Calculated properties

compound & space group & case & method & remark & maximum zone-center phonon frequency (no LO-TO splitting) [cm-1] \\
\hline
hexagonal PtCoAl intermetallic & P6$_{3}$/mmc, No. 194 & - & MACE-MPA-0 (machine-learned potential) & without LO-TO splitting & 336 \\
rhombohedral Ti$_{7}$W$_{6}$ intermetallic & R$\bar{3}$m, No. 166 & - & SevenNet-l3i5 (machine-learned potential) & without LO-TO splitting & 253 \\
trigonal Al6 As1 N2 P3 & P3m1, No. 156 & - & PBEsol & without LO-TO splitting & 712 \\
LiZrNiIn & P4/nmm & - & MACE-MPA-0 (machine-learned potential) & without LO-TO splitting & 363 \\
rhombohedral Cd$_{6}$Au intermetallic & R$\bar{3}$, No. 148 & - & PBEsol & without LO-TO splitting & 145 \\
LaCuGe & P-6m2 & -0.75% biaxial strain in the (0001) plane & vdW-DF3-opt1 & without LO-TO splitting & 225 \\
hexagonal MgAuBi intermetallic & P6$_{3}$/mmc, No. 194 & - & PBEsol & without LO-TO splitting & 263 \\
orthorhombic TiNiSi$_{4}$ (titanium nickel silicide) & F222, No. 22 & - & HSE06 & without LO-TO splitting & 472 \\
tetragonal Rh$_{2}$ZnAuBi$_{8}$ intermetallic & I4/mmm, No. 139 & - & PBEsol & without LO-TO splitting & 131 \\
trigonal Al4 As5 In2 P1 & P3m1, No. 156 & - & PBEsol & without LO-TO splitting & 382 \\
monoclinic Ba$_{2}$Au$_{2}$Sn intermetallic & C2/c, No. 15 & - & PBEsol & without LO-TO splitting & 119 \\
tetragonal BaMg$_{2}$LaNi intermetallic & P4/mmm, No. 123 & - & SevenNet-l3i5 (machine-learned potential) & without LO-TO splitting & 190 \\
tetragonal Ca1 La1 S1 Se1 & P4mm, No. 99 & - & SevenNet-0 (machine-learned potential) & without LO-TO splitting & 251 \\
LaAg5 & F-43m & - & HSE06 & without LO-TO splitting & 217 \\
orthorhombic ordered Si$_{0.5}$Ge$_{0.375}$Sn$_{0.125}$ & Pmm2, No. 25 & +1.5% biaxial strain in the (010) plane & r2SCAN & without LO-TO splitting & 397 \\
rhombohedral Bi1 K1 S1 Te1 & R3m, No. 160 & - & LDA & without LO-TO splitting & 213 \\